First-principles data

Within PET-MAD-S 1.6 (machine-learned potential), MoGe (P213) is found to have a formation energy of -0.1 eV per atom.
TaBaSe2 (P-6m2) was studied in GGA-PBEsol, where its formation energy equals -0.7 eV per atom.